Simulation summary

When O-site As in β-Ga<sub>2</sub>O<sub>3</sub> (C2/m, #12) (O site surrounded by 3 Ga atoms averaging 1.91 Å away, m<sub>tot</sub>(q = +1) = 0 μB, m<sub>tot</sub>(q = 0) = 1 μB, q = +1 not in its ground-state configuration) is calculated with HSE06 + one-dimensional multiphonon theory (remark: a lower electronic state was found; one charge is never the lowest (negative U); one vibration describes it poorly; other routes probably dominate; such values missed their lab check badly, and real capture can be far faster), the direct nonradiative multiphonon electron capture cross section at T = 300 K, initial charge state +1 is 1.6e-18 cm², the direct nonradiative multiphonon electron capture cross section at T = 150 K, initial charge state +1 is 4.9e-19 cm², the direct nonradiative multiphonon electron capture cross section at T = 450 K, initial charge state +1 is 3e-18 cm², the electron capture coefficient C<sub>n</sub> at 300 K by direct multiphonon capture, initial charge state +1 is 3.5e-11 cm³/s and the thermal activation energy of σ<sub>n</sub> near 300 K, electron capture at q = +1 is 0.05 eV.

When Al-site Zr in α-Al<sub>2</sub>O<sub>3</sub> (R-3c, #167) (lowest-energy configuration for each charge state) is calculated with r2SCAN (remark: not checked against measurements), the defect relaxation volume for q = 0 is 12.1 Å³.

When the reaction Ru(cymene)(chd·H)* + H2 → Ru(chd·H)(H2)* + cymene (with further changes of bonds) on methylated amorphous SiO2 (a model of SiOCH), with 2.8 Si-CH3 and 1.4 OH per nm², carrying the product of O-H* + Ru(cymene)(chd) → O-Ru(cymene)(chd·H)* (surface cell area 1.45 nm²) is calculated with r2SCAN+rVV10 (remark: one patch of a glass that a learned potential made; other bonds change too; the slab may have a lower form), the product-state length of the newly formed Ru–H bond is 1.71 Å.

We ran transition-state theory on rev-vdW-DF2//r2SCAN+rVV10 on the reaction Ru(EtCp)2 → Ru(EtCp)* + EtCp* (Ru(EtCp)2 = bis(ethylcyclopentadienyl)ruthenium) at a full inhibitor layer of butylphosphonic acid (bound by BuPO3H2 → PC4H10O3* + ½ H2; 5.9 per nm²) on bare Mo(110) (1.54 nm² cell, gas at 10 Pa) (remark: not checked against measurements; a structure isn't fully relaxed; a surface atom is drawn up, over an unknown barrier; from a constrained structure, not a true saddle; its electronic state is in doubt; with estimated vibrations) and found that its log10[k(250 °C)/s⁻¹] for the adsorbed precursor state reacting is -76.2.